Computed values

1. clean Ru(0001), tricarbonyl(trimethylenemethane)ruthenium adsorbed on a full inhibitor layer of benzenethiol (bound by PhSH → C6H5* + S* + ½ H2; 1.9 per nm²), 1.57 nm² of surface per supercell: r2SCAN+rVV10 (remark: it binds more strongly between the inhibitors) shortest distance from the molecule's H to an inhibitor's S 2.94 Å, height of the precursor's Ru above the undisturbed layer's top heavy atom 3.4 Å, net Bader charge of the adsorbed molecule -0.03 e
2. amorphous HfO2 with 6.7 OH per nm², dichlorobis(cyclopentadienyl)hafnium adsorbed on a full inhibitor layer of butanethiol (bound by BuSH + OH* → C4H9S* + H2O; 3.3 per nm²), 1.19 nm² cell: r2SCAN+rVV10 (remark: one patch of a glass that a learned potential made) shortest distance from the molecule's H to an inhibitor's S 2.77 Å, height of the precursor's Hf above the undisturbed layer's top heavy atom 1.1 Å, net Bader charge of the adsorbed molecule -0.01 e
3. clean TiN(100) surface, bis(ethylcyclopentadienyl)ruthenium adsorbed on a full inhibitor layer of methanethiol (bound by MeSH → CH3S* + ½ H2; 6.2 per nm²), less one molecule per cell,, 1.78 nm² of surface per supercell: r2SCAN+rVV10 shortest distance from the molecule's H to an inhibitor's S 2.88 Å, height of the precursor's Ru above the undisturbed layer's top heavy atom 3.6 Å, net Bader charge of the adsorbed molecule 0.01 e